HfNb4Sb4 (No. 87); r2SCAN meta-GGA; orbital-resolved DOS at E_F for Hf 5d (eV⁻¹ per Hf atom) 0.44; orbital-resolved DOS at E_F for Nb 4d (eV⁻¹ per Nb atom) 0.69; orbital-resolved DOS at E_F for Sb 5s (eV⁻¹ per Sb atom) 0.014; orbital-resolved DOS at E_F for Sb 5p (eV⁻¹ per Sb atom) 0.12
Ba2F6ORh (No. 9); r2SCAN meta-GGA; maximum local spin magnetic moment μ_spin within a sphere 0.23 μ_B; average spin splitting in the highest 1 eV of occupied states 0.009 eV; average spin splitting within 1 eV above the conduction band minimum 0.012 eV; min E(other magnetic orders) − min E(altermagnetic orders) -0.1 meV per magnetic atom
CoCrF6 (No. 2); r2SCAN+U; on-site magnetic moment m_Co 3.14 μ_B; on-site magnetic moment m_Cr -2.32 μ_B
Al2Cu2PdPtZr2 (No. 115); r2SCAN meta-GGA; mean imaginary part of the interband dielectric function from 800 to 2500 nm 26
MnSnGeCl6 (P-31c); r2SCAN+U+rVV10; electron effective mass in the ab plane 1.6 m0; effective mass of electrons along the crystallographic c axis 0.82 m0
B2C2Mo3Zr (No. 38); r2SCAN meta-GGA; n(Zr 4d) per atom summed over filled states 2.9; n(Mo 4d) per atom summed over filled states 5.0; Mo 4d-band center vs. E_F (occupied states) -3.62 eV; n(B 2p) per atom summed over filled states 2.4; B 2p-band center vs. E_F (occupied states) -4.94 eV; n(C 2p) per atom summed over filled states 3.2
MgNi2RhB (P4/mmm); r2SCAN meta-GGA; elastic constant C11 346 GPa; elastic constant C12 78.5 GPa; elastic constant C13 83.2 GPa; elastic constant C33 412 GPa; elastic constant C44 68.3 GPa; elastic constant C66 58.7 GPa
GaSnV6 (No. 200); r2SCAN+SOC; V orbital magnetic moment (spin quantization axis along [111]) -0.020 μ_B; V orbital magnetic moment (spin quantization axis along [2 −1 −1]) -0.021 μ_B